Calculated properties

caesium germanium iodide [Amm2]
functional: HSE06 with spin-orbit coupling
overall proportion of CBM spin polarization along one axis from HSE06: 97 %
HSE06 lowest direct band gap minus fundamental band gap, both including spin–orbit coupling: 0.01 eV
valence-band-edge valley splitting calculated with HSE06: 0.000 meV